DFT results

Within r²SCAN, MoPt (Pmma, orthorhombic) is found to have a formation energy of -0.35 eV/atom.
Within HSE, Ti2MoCo (P4/mmm, tetragonal) (remark: doubtful: it includes the strain energy of another functional's geometry) is found to have a formation energy of -0.23 eV/atom.
BaPt2Ag2Au (Cccm, orthorhombic) was studied in SOGGA11 (remark: doubtful: it includes the strain energy of another functional's geometry), where its formation energy equals -0.28 eV/atom.
CuCoO2 delafossite was studied in WC (remark: doubtful: it includes the strain energy of another functional's geometry), where its formation energy equals -0.91 eV/atom.
Within GGA-PBEsol, InAu3Sb (Pmmn, orthorhombic) is found to have a formation energy of -0.10 eV/atom.
HfPdSi (Pnma) was studied in optB86b-vdW (remark: doubtful: it includes the strain energy of another functional's geometry), where its formation energy equals -0.95 eV/atom.
Within HSE, NiRuAl3 (Cmmm, orthorhombic) ((1+1) SL) is found to have a formation energy of -0.68 eV/atom.
ordered YCd0.5Zn0.5 (Pmma, orthorhombic) was studied in MACE-MPA-0 (machine-learned potential), where its formation energy equals -0.36 eV/atom.
Ta2Mo2CoIrRh2 (Pmmm, orthorhombic) ((2+2) SL) was studied in HSE, where its formation energy equals -0.28 eV/atom.
Within GGA-PBEsol, NaBC (P6_3/mmc, hexagonal) is found to have a formation energy of -0.03 eV/atom.
Within GGA-PBEsol, V4W2MnFe (Pmm2, orthorhombic) is found to have a formation energy of -0.13 eV/atom.
NbMoWAl (P4/mmm, tetragonal) ((2+2) SL) was studied in r²SCAN, where its formation energy equals -0.01 eV/atom.
Hf3Ti3Te4Se2 (R32, rhombohedral) ((2+2) SL) was studied in GGA-PBEsol, where its formation energy equals -0.87 eV/atom.
Within r²SCAN, TiV2Mo (Immm) is found to have a formation energy of -0.04 eV/atom.
Within GGA-PBEsol, W2Rh4CuNi (P4/nmm) (2 + 2 superlattice) is found to have a formation energy of -0.18 eV/atom.
Within PET-OMat-S (machine-learned potential), B2AsP (Pmc2_1, orthorhombic) is found to have a formation energy of -0.19 eV/atom.